Calculated properties

According to r²SCAN+rVV10, orthorhombic BiCs₅NbO₃ [#36] has a V/N of 39.9 Å3/atom.